Calculated properties

r²SCAN run on cubic ZnTi3C (space group Pm-3m) finished: plasma energy ħω_p = 3.5 eV, r.m.s. band velocity at the Fermi level = 0.34 ×10⁶ m/s, ω_log = 25 meV, α²F(ω)/ω-weighted RMS phonon energy = 32 meV, EPC constant λ × second moment of the phonon energy ⟨ω²⟩ = 310 meV², energy below which phonons contribute 50% of the EPC constant λ = 26 meV
r²SCAN run on ThSi2-type BaGe2 finished: plasma energy ħω_p = 2.7 eV, r.m.s. band velocity at the Fermi level = 0.45 ×10⁶ m/s, D(E_F) including both spins = 0.39 per eV per atom, electron-phonon interaction constant λ_el-ph = 0.84, transport electron-phonon coupling constant = 0.80, energy below which phonons contribute 50% of the transport coupling constant λ_tr = 9.5 meV
PBEsol+SOC run on tetragonal InZn2Rh4Hf (space group P4/mmm) finished: ħω_p,a = 3.5 eV, c-axis plasma frequency = 3.6 eV
r²SCAN run on hexagonal NiZr2AsP (space group P6_3/mmc) finished: ħω_p,a = 2.2 eV, c-axis plasma frequency = 2.5 eV
r²SCAN run on tetragonal CuPd3Sr2Ge4 (space group P-4m2) finished: plasma energy ħω_p = 4.9 eV, r.m.s. band velocity at the Fermi level = 0.60 ×10⁶ m/s, D(E_F) including both spins = 0.50 per eV per atom, electron-phonon interaction constant λ_el-ph = 0.68, transport electron-phonon coupling constant = 0.72, energy below which phonons contribute 50% of the transport coupling constant λ_tr = 8.7 meV
r²SCAN run on rhombohedral Zr2CN (space group R-3m) finished: plasma energy ħω_p = 6.5 eV, r.m.s. band velocity at the Fermi level = 0.91 ×10⁶ m/s, ω_log = 38 meV, α²F(ω)/ω-weighted RMS phonon energy = 47 meV, EPC constant λ × second moment of the phonon energy ⟨ω²⟩ = 1100 meV², energy below which phonons contribute 50% of the EPC constant λ = 34 meV
PBEsol+SOC run on tetragonal Ir2La3B2N3 (space group I4/mmm) finished: ħω_p,a = 3.1 eV, c-axis plasma frequency = 2.1 eV
r²SCAN run on rhombohedral AlNi3Mg2 (space group R-3m) finished: plasma energy ħω_p = 4.0 eV, r.m.s. band velocity at the Fermi level = 0.49 ×10⁶ m/s, ω_log = 22 meV, α²F(ω)/ω-weighted RMS phonon energy = 25 meV, EPC constant λ × second moment of the phonon energy ⟨ω²⟩ = 82 meV², energy below which phonons contribute 50% of the EPC constant λ = 22 meV
PBEsol+SOC run on tetragonal SnZrTe (space group P4/nmm) finished: ħω_p,a = 2.5 eV, c-axis plasma frequency = 0.86 eV
PBEsol+SOC run on orthorhombic AuRh2La2 (space group Cmmm) finished: plasma energy ħω_p = 3.4 eV, r.m.s. band velocity at the Fermi level = 0.36 ×10⁶ m/s, D(E_F) including both spins = 0.73 per eV per atom, electron-phonon interaction constant λ_el-ph = 0.77, transport electron-phonon coupling constant = 0.66, energy below which phonons contribute 50% of the transport coupling constant λ_tr = 8.4 meV
r²SCAN run on Ba4Nb3O10 (space group I4/mmm) finished: ħω_p,a = 4.1 eV, c-axis plasma frequency = 1.5 eV
r²SCAN run on tetragonal Rh2YGe2 (space group I4/mmm) finished: plasma energy ħω_p = 4.1 eV, r.m.s. band velocity at the Fermi level = 0.45 ×10⁶ m/s, D(E_F) including both spins = 0.56 per eV per atom, electron-phonon interaction constant λ_el-ph = 0.42, transport electron-phonon coupling constant = 0.46, energy below which phonons contribute 50% of the transport coupling constant λ_tr = 15 meV
r²SCAN run on antifluorite Rh2P finished: plasma energy ħω_p = 6.9 eV, r.m.s. band velocity at the Fermi level = 0.91 ×10⁶ m/s, D(E_F) including both spins = 0.30 per eV per atom, electron-phonon interaction constant λ_el-ph = 0.18, transport electron-phonon coupling constant = 0.17, energy below which phonons contribute 50% of the transport coupling constant λ_tr = 20 meV
r²SCAN run on hexagonal Bi2CuZr6 (space group P-62m) finished: plasma energy ħω_p = 2.8 eV, r.m.s. band velocity at the Fermi level = 0.30 ×10⁶ m/s, ω_log = 15 meV, α²F(ω)/ω-weighted RMS phonon energy = 17 meV, EPC constant λ × second moment of the phonon energy ⟨ω²⟩ = 110 meV², energy below which phonons contribute 50% of the EPC constant λ = 17 meV
r²SCAN run on tetragonal Ni6Ca2P5 (space group I4/mmm) finished: plasma energy ħω_p = 4.1 eV, r.m.s. band velocity at the Fermi level = 0.40 ×10⁶ m/s, D(E_F) including both spins = 0.54 per eV per atom, electron-phonon interaction constant λ_el-ph = 0.35, transport electron-phonon coupling constant = 0.40, energy below which phonons contribute 50% of the transport coupling constant λ_tr = 18 meV
PBEsol+SOC run on CoSbTe (space group Pmn21) finished: plasma energy ħω_p = 2.3 eV, r.m.s. band velocity at the Fermi level = 0.35 ×10⁶ m/s, ω_log = 19 meV, α²F(ω)/ω-weighted RMS phonon energy = 23 meV, EPC constant λ × second moment of the phonon energy ⟨ω²⟩ = 56 meV², energy below which phonons contribute 50% of the EPC constant λ = 22 meV